First-principles data

intermetallic Nb₂IrAl₃ in No. 194, (101̄0) surface, 8.9 Å film by CHGNet 0.3.0 (machine-learned potential) → surface formation energy 1.1 J/m^2